Simulation summary

CoNi4Cu5 in C2/m, (100) surface, 12.4 Å film | HISS (remark: doubtful: it includes the strain energy of another functional's geometry) | surface energy 0.74 J m⁻²
L12 Cu₃Pt, (111) surface, 10.6 Å film | LDA (remark: doubtful: it includes the strain energy of another functional's geometry) | surface energy 1.88 J m⁻²
monoclinic PdTe₅ in P2/m, monoclinic, (100) surface, 15.3 Å film | PET-OMat-S (machine-learned potential) | surface energy 0.20 J m⁻²
tetragonal TiZr₄N₅ in I4/m, tetragonal, (110) surface, 15.1 Å film | HSE03 (remark: doubtful: it includes the strain energy of another functional's geometry) | surface energy 2.28 J m⁻²
Ti3Ga in Pm-3m, (111) surface, 11.5 Å film | r2SCAN | surface energy 2.02 J m⁻²
orthorhombic CsBF₄ in Pnma, orthorhombic, (010) surface, 8.7 Å film | HISS (remark: doubtful: it includes the strain energy of another functional's geometry) | surface energy 0.15 J m⁻²
tetragonal AgAuMn in I4mm, tetragonal, (110) surface, 11.7 Å film | SevenNet-l3i5 (machine-learned potential) | surface energy 0.74 J m⁻²
tetragonal Ag₃RuSc₄ in P4/mmm, tetragonal, (110) surface, 9.2 Å film | PBEsol | surface energy 1.42 J m⁻²
Li2CaGe in Fm-3m, (110) surface, 13.9 Å film | HSE06 (remark: doubtful: it includes the strain energy of another functional's geometry) | surface energy 0.75 J m⁻²
hexagonal In₃AgAu₂Ca₃ in P-62m, hexagonal, (10-10) surface, 20.5 Å film | HSE06 (remark: doubtful: it includes the strain energy of another functional's geometry) | surface energy 0.86 J m⁻²
orthorhombic RuZr₃O in Cmcm, orthorhombic, (110) surface, 9.4 Å film | r2SCAN | surface energy 1.96 J m⁻²
orthorhombic NiMo₂W₃ in Amm2, orthorhombic, (010) surface, 6.4 Å film | HISS (remark: doubtful: it includes the strain energy of another functional's geometry) | surface energy 3.55 J m⁻²
Zr3SiO in Cmcm, (100) surface, 7.0 Å film | r2SCAN | surface energy 2.03 J m⁻²
CdHgZn3Te5 in R3m, (11-20) surface, 4.4 Å film | r2SCAN | surface energy 0.20 J m⁻²
Au2CuSn4 in C2/m, (001) surface, 5.9 Å film | rev-vdW-DF2 (remark: doubtful: it includes the strain energy of another functional's geometry) | surface energy 0.56 J m⁻²
tetragonal Al₄RhRu₃ in P4/mmm, tetragonal, (110) surface, 6.3 Å film | PBEsol | surface energy 2.50 J m⁻²